DFT results

Cleavage fracture on a (0001) plane decorated with As_Ru substitutional defects in elemental ruthenium (Ru) in P63/mmc (As areal density 3.95 nm⁻², i.e. 1 per 4 in-plane primitive cells, uncharged cell, interlayer spacing 2.13 Å at the cut) was studied in PBEsol on rescaled r2SCAN geometries (remark: not checked against measurements; may be of another magnetic state), where its change in the work of rigid separation from the pure host value, per arsenic atom equals -2.01 eV, its peak cohesive stress in unrelaxed cleavage, approximated by the stress at r2SCAN's peak-stress opening equals 34.1 GPa and its estimated change in peak cohesive stress (σ_max − σ_max,pure)/σ_max,pure at the r2SCAN peak-traction opening equals -19.0 %.